(010) Ni3Sn3Bi surface (space group Cm), 4.1 Å slab by DFT-PBEsol -> E_surf 1.01 J/m^2
monteponite (cadmium oxide), (110)-oriented surface, 15.2 Å slab by DFT-PBEsol (remark: doubtful: it includes the strain energy of another functional's geometry) -> E_surf 1.35 J/m^2 [experimental value: CdO (Fm-3m): mean surface energy = 0.5 J/m² (rough surface enthalpy from heat of dissolution of powder, heat of solution calorimetry)]
(11-20) InAlNSb surface (space group P3m1), 7.7 Å slab by DFT-PBE (remark: doubtful: it includes the strain energy of another functional's geometry) -> E_surf 0.13 J/m^2
breithauptite (nickel antimonide), (11-20)-oriented surface, 3.9 Å slab by DFT-r2SCAN -> E_surf 0.78 J/m^2
MoAlB MAB phase (space group Cmcm), (001) surface, 7.7 Å film by DFT-r2SCAN (remark: doubtful: it includes the strain energy of another functional's geometry) -> E_surf 2.97 J/m^2
(0001) hcp cadmium surface (space group P63/mmc), 13.2 Å slab by DFT-PBE -> E_surf 0.24 J/m^2 [experimental value: Cd (phase not stated): mean surface energy = 0.67 J/m² (573 K)]
(11-20) VBGe2 surface (space group P3m1), 7.2 Å slab by DFT (LDA) (remark: doubtful: it includes the strain energy of another functional's geometry) -> E_surf 0.50 J/m^2
(100) Ti2GaSeS2 surface (space group C2), 10.6 Å slab by MACE-MPA-0 (machine-learned potential) -> E_surf -0.03 J/m^2
Ga4AlAs5 (space group R3m), (11-20) surface, 4.1 Å film by optB88-vdW (remark: doubtful: it includes the strain energy of another functional's geometry) -> E_surf 0.62 J/m^2
GaAl4Sb5 (space group Imm2), (100) surface, 6.5 Å film by vdW-DF2 (remark: doubtful: it includes the strain energy of another functional's geometry) -> E_surf 0.55 J/m^2
(10-10) YSc2N3 surface (space group P-3m1), 8.5 Å slab by PET-OMat-S (machine-learned potential) -> E_surf 2.66 J/m^2
(010) Ta2S5 surface (space group Pmmn), 7.5 Å slab by WC (remark: doubtful: it includes the strain energy of another functional's geometry) -> E_surf 0.66 J/m^2
(110) chalcopyrite copper aluminum ditelluride surface, 8.5 Å slab by DFT-PBEsol -> E_surf 0.41 J/m^2
(010) ordered PdSi0.5Ge0.5 surface (space group Pmc21), 6.2 Å slab by DFT (LDA) (remark: doubtful: it includes the strain energy of another functional's geometry) -> E_surf 1.91 J/m^2
(110) cubic cadmium sulfide surface (space group F-43m), 6.2 Å slab by DFT (LDA) (remark: doubtful: it includes the strain energy of another functional's geometry) -> E_surf 0.56 J/m^2
(100) CoNiCu surface (space group Imm2), 6.2 Å slab by EAM (force field) -> E_surf 2.01 J/m^2